Calculated properties

Cs2PdCuCl6 [I4/mmm], I replacing Cl (next to 1 Cu), substituted fraction x = 1/24 by optPBE-vdW → average DOS within approximately ±0.4 eV of the Fermi level 0.327 states/eV per atom
Sr2PtZn3Ga4 [C222], Al replacing Zn (5-fold site), substituted fraction x = 1/9 by r2SCAN meta-GGA → average DOS within approximately ±0.4 eV of the Fermi level 0.400 states/eV per atom
Ta3NbC2N2 [P-6m2], neutral C vacancy defect, 32 atoms/cell by r2SCAN meta-GGA → average DOS within approximately ±0.4 eV of the Fermi level 0.430 states/eV per atom
IrGe2 [C2/m] by r2SCAN meta-GGA (remark: doubtful) → average DOS within approximately ±0.4 eV of the Fermi level 0.314 states/eV per atom